Simulation summary

DFT (r2SCAN) run on fcc Cu Σ11 (332)[1-10] symmetric tilt grain boundary containing Ag solute, substituting on the most compressed Cu site, one solute atom per 1.20 nm² (remark: this method missed its lab check) finished: segregation energy from a substitutional site in bulk Cu (negative if bound) = -0.01 eV